| Formula | Symmetry | Method | Magnetic moment [μB per atom] |
|---|---|---|---|
| 1T-germanium diiodide | - | optB86b-vdW | 0.00 |
| Mo2O5Cl2 | P-1 | r2SCAN+D4 | 0.00 |
| scandium aluminum fluoride (ScAlF6) | R-3 | DFT (PBEsol) | 0.00 |
| AuPbSn intermetallic | P63mc | r2SCAN+rVV10 | 0.00 |